DFT results

ordered MgSe0.75S0.25 (P-43m), start: r²SCAN
functional: GW (G0W0 from r2SCAN)
computed VBM–CBM gap: 4.77 eV

K2Pb2O3 (I213)
functional: r²SCAN
net magnetic moment μ: 0.00 μB per atom

Cs2InO2 (Ibam)
functional: r2SCAN+rVV10
ρ_calc: 5.41 g/cm³
energy relative to competing phases: 281 meV atom⁻¹
cohesive energy per atom: 3.21 eV atom⁻¹
N(E_F): 0.16 per eV per atom

Cs2Li2CoO4 (P-1)
functional: r2SCAN+U
V/N: 16.6 Å^3/atom

Na7ZnAlSi3O12 (P1), (100) surface
functional: r²SCAN
specific surface energy: 0.56 J m⁻²

NaPt2Al (Cmcm)
functional: r2SCAN+rVV10
formation enthalpy: -0.54 eV atom⁻¹

U2GeSe (C2/c)
functional: r2SCAN+D4
compression modulus: 72 GPa

NaSiBO4 (Cc)
functional: r²SCAN
net magnetic moment μ: 0.00 μB per atom